Computed values

| Compound | Symmetry | Theory | Lowest optical phonon at the zone centre (negative if imaginary) [cm⁻¹] |
|---|---|---|---|
| monoclinic Nb3W2 | #12 | PET-OMat-S (machine-learned potential) | 112.7 |